Calculated properties

AgAlInSc (Pmmm)
functional: PBEsol
density of states N(E) averaged over approximately E<sub>F</sub> ± 0.4 eV: 0.523 states/eV per atom

Ni2H (P-3m1)
functional: r2SCAN+rVV10
density of states N(E) averaged over approximately E<sub>F</sub> ± 0.4 eV: 1.037 states/eV per atom
spin polarization near E<sub>F</sub>: -57.67 %
largest on-site spin moment: 0.383 μB